| Crystal | Symmetry | Theory | Result |
|---|---|---|---|
| Ta<sub>2</sub>Nb<sub>4</sub>Mo | P-1 | r²SCAN | shortest Ta–Mo distance 2.75 Å; NN Nb–Nb separation 2.76 Å |
| K2SeO4 | Fddd | r²SCAN | shortest Se–O distance 1.65 Å; shortest K–O distance 2.69 Å |
| Y<sub>3</sub>ScRu<sub>4</sub> | P4/mmm | r²SCAN | shortest Sc–Ru distance 2.82 Å; shortest Y–Ru distance 2.92 Å |
| La<sub>11</sub>Au<sub>4</sub>In<sub>9</sub> | Cmmm | r²SCAN | NN In–In separation 3.10 Å; shortest La–Au distance 3.10 Å; shortest Au–In distance 3.15 Å; shortest La–In distance 3.40 Å |
| La<sub>2</sub>Pd<sub>6</sub>AuB | C2/m | r²SCAN | shortest Pd–B distance 2.06 Å; shortest Pd–Au distance 2.72 Å; shortest La–Pd distance 2.98 Å |
| RbEuBr3 | I4/mcm | r2SCAN+rVV10 | shortest Eu–Br distance 2.96 Å; shortest Rb–Br distance 3.53 Å |
| Y<sub>4</sub>Ni<sub>3</sub>Au | Pmm2 | r²SCAN | NN Ni–Ni separation 2.58 Å; shortest Ni–Au distance 2.70 Å; shortest Y–Ni distance 2.77 Å |
| CsRe(CN)<sub>3</sub> | Fm-3m | r²SCAN | shortest C–N distance 1.18 Å; shortest Re–N distance 2.01 Å; shortest Re–C distance 2.04 Å; shortest Cs–C distance 3.74 Å |
| LaIn<sub>6</sub>Bi | Cmmm | r²SCAN | NN In–In separation 2.98 Å; shortest In–Bi distance 3.15 Å; shortest La–In distance 3.36 Å |
| Li<sub>3</sub>Mn<sub>2</sub>TiS<sub>6</sub> | C2/m | r²SCAN | shortest Mn–S distance 2.42 Å; shortest Ti–S distance 2.43 Å; shortest Li–S distance 2.58 Å |
| C10H6BrNO2 | P-1 | r2SCAN+rVV10 | shortest C–H distance 1.08 Å; NN C–C separation 1.22 Å; shortest O–N distance 1.23 Å; shortest C–Br distance 1.87 Å |
| Mg<sub>3</sub>Cu<sub>8</sub>In | P3m1 | r²SCAN | NN Cu–Cu separation 2.43 Å; shortest Mg–Cu distance 2.84 Å; shortest Cu–In distance 2.88 Å |